Calculated properties

Task: estimate the r2SCAN+D4 result for a (11$\bar{2}$0) slab of Cd$_2$PCl [R3m] (10.8 Å film).
Answer: ionization energy 5.11 eV

Task: estimate the SCAN result for SnGeO4 [Cmmm].
Answer: volume per atom 10.7 Å3/atom